DFT results

## gas-phase ion-pair formation e⁻ + AlMeI2 → AlMeI⁺ + I⁻ + e⁻
PBE0-D3(BJ)//ωB97X-D3(BJ) results
remark: not checked against measurements
thermochemical reaction threshold ΔE(0 K): 7.29 eV

## amorphous SiO2 with 4.1 OH per nm², reaction O-H* + (O)2WCl3* → (O)3WCl2* + HCl (later ligand exchange; following O-H* + WCl5 → O-WCl4* + HCl and then O-H* + O-WCl4* → (O)2WCl3* + HCl; the grafted W is bonded to two O of the surface), 1.45 nm² cell
HSE06-D3(BJ)//r2SCAN+rVV10 results
remark: not checked against measurements; one patch of a glass that a learned potential made
ΔE_r at the best site identified, products at infinite separation: 1.02 eV

## SiO₂ film on the Ge(001) substrate, Ge atom (bonded to 1 H at 1.53 Å and 3 Ge at 2.44 to 2.50 Å; 0.7 Å into the Ge from the interface) in a stack
DFT-HSE06 results
remark: one small model of the interface
Ge IAO charge (ground state): 0.08 e

## the aqueous cleavage of the Si-O bond of Si(OH)3-OZr(OH)3 (a cluster model of a silicate of Zr) by H3PO4, 3 further explicit waters, etchant at 1 mol/L, associative path
PBE0-D3(BJ)/SMD//B3LYP-D4 results
remark: this method missed its lab check; the change with temperature is unreliable; the metal has fewer neighbors than in many solids, so may react far more easily than its film; the metal may hold too few waters; forms with a further bridge, which can be much lower, were left out
log10 of the reaction rate per bond in 1/s from the Eyring equation at 80 °C with 1 M etchant: 1.7
log10 of the reaction rate per bond in 1/s from the Eyring equation at 160 °C with 1 M etchant: 3.7

## 2×1-reconstructed Si(001) with rebonded SB steps, otherwise H-terminated, reaction PH3(g) → PH2* + H* (dissociative adsorption) at the two atoms of the upper terrace's last dimer (bare Si and bare Si), 4.73 nm² supercell
transition-state theory on HSE06-D3(BJ)//r2SCAN+rVV10 with a ωB97M-V cluster correction results
remark: r2SCAN+rVV10 missed its lab check on barriers
log10(rate/s⁻¹) per free site from the gas at 1 Torr, 400 °C: 3.0
log10(rate/s⁻¹) per free site from the gas at 1 Torr, 600 °C: 2.9
log10(rate/s⁻¹) per free site from the gas at 1 Torr, 800 °C: 2.9
log10(rate/s⁻¹) per free site from the gas at 1 Torr, 1000 °C: 2.9
log10 k_ads→TS (k in s⁻¹) at 400 °C: 7.3
log10 k_ads→TS (k in s⁻¹) at 600 °C: 8.5

## inward oxygen diffusion at Al₃Ti(110) (Al-terminated), 10.0 O/nm² adlayer (7/cell), weakest-bound atom, subsurface ≤ 2.15 Å deep → 2.15–5 Å deep, most stable site of each range, rest on the surface
rev-vdW-DF2 + harmonic transition-state theory results
remark: not checked against measurements; the layer reconstructs the surface, and other reconstructions may be lower; metastable, as a structure with another adatom moved lies lower; rough, as the saddle is mainly a motion of other atoms
base-10 logarithm of the rate constant in s⁻¹ at 200 °C: -2.0
base-10 logarithm of the rate constant in s⁻¹ at 300 °C: 0.6
base-10 logarithm of the rate constant in s⁻¹ at 400 °C: 2.4

## clean (100)-oriented MgO surface, C atom (in C3H9Si; bonded to 3 H and Si; one of 3 alike) of the adsorbed product of the step SiMe3(NMe2) → SiMe3* + NMe2*, coverage 0.71 × 10¹⁴ cm⁻²
HSE06 ΔSCF on r2SCAN+rVV10 geometries results
remark: its lab check passed, but had no case like this; the product may have lower forms
binding energy E_b of the carbon 1s level with respect to the vacuum level of the surface without adsorbates (calibrated to one measured line): 288.43 eV

## pseudomorphic Pt on clean ZrN(100)
rev-vdW-DF2 results
remark: the same calculation in r2SCAN+rVV10 missed its lab check on wetting; includes a change of the substrate itself
ΔE per atom for adding monolayer 1 from unstrained bulk metal (< 0 for wetting): 0.76 eV
film growth energy per atom for monolayer 2, referenced to the relaxed bulk metal: 0.12 eV
first-monolayer wetting energy per unit area relative to the bulk metal (negative = wetting): 1.16 J/m^2